First-principles data

Crystal; Space group; System; measured; Method; Work function φ [eV]
RhTiBaP2; I-4m2; (100) facet, 7.9 Å film; -; HSE06; 3.38
Y2ZrP3; I4/mmm; (100) surface, 7.7 Å film; -; r2SCAN; 3.62
bct Sn; I4/mmm; (101) surface, 15.4 Å film; Sn (white tin, I41/amd): work function 4.4 eV; PBEsol; 4.01
TaRuRhGe; -; (100) film, about 8 Å thick, with Ir for the outermost Rh; -; PBEsol; 4.74